Simulation summary

DFT-r2SCAN run on HfBe2F8 in P-4n2 finished: bulk modulus = 51 GPa
r²SCAN+rVV10 with HSE06 band edges run on NbSi2(10-11) (P6222) on an AlN(10-10) (P63mc) substrate (remark: this method failed a lab check: a barrier's change between two metals on one substrate) finished: electron barrier = 2.68 eV, hole barrier = 2.96 eV
DFT-r2SCAN run on Zr3Te in Amm2, (001) surface finished: surface energy = 0.3 J/m2
r²SCAN+rVV10 run on RbAgO(100) (I4/mmm) covered by Ar(110) (Fm-3m), coincidence cell 4 finished: work of separation = 0.121 J/m², shortest distance across = 3.46 Å, interface dipole = -0.00617 eV
r²SCAN+rVV10 with HSE06 band edges run on Pt(111) (Fm-3m) on a ScTaO4(110) (P2/c) substrate (remark: this method failed a lab check: a barrier's change between two metals on one substrate) finished: electron barrier = 2.54 eV, hole barrier = 3.25 eV
r²SCAN+rVV10 run on AlN(0001)B (P63mc) covered by CoSi(111) (P213), coincidence cell 2 (remark: this method failed a lab check: work of separation) finished: work of separation = 3.08 J/m²
r²SCAN+rVV10 with HSE06 band edges run on Imma Zn2SnO4(001) [spinel (100)] on Fm-3m PbS(100) finished: valence offset (film less substrate) = -2.21 eV, conduction offset (film less substrate) = 0.159 eV
HSE06 with r²SCAN's spin-orbit shift run on 2D heterostructure Bi2Se3/Sb2Te3 (remark: unreliable, as it has next to no gap) finished: calculated lower sheet's gap = 0.718 eV, calculated upper sheet's gap = 0.915 eV
r²SCAN with HSE06 band edges run on TaB2/InAs(100) interface (remark: this method failed a lab check: a barrier's change between two contacts on one III–V crystal; this method failed a lab check: a barrier's change between two nitrides or other such compounds on Si or Ge) finished: electron barrier = -0.408 eV, hole barrier = 0.657 eV
DFT-r2SCAN run on Nb2LuK2CsO8 in P-3 finished: energy of formation = -2.8 eV/atom
r²SCAN+rVV10 run on RbErS2(0001) (R-3m) covered by SrF2(111) (Fm-3m) finished: work of separation = 0.197 J/m², shortest distance across = 3.03 Å, interface dipole = 0.317 eV
DFT-r2SCAN run on Al2MgO4 spinel in Fd-3m finished: calculated band gap = 6.2 eV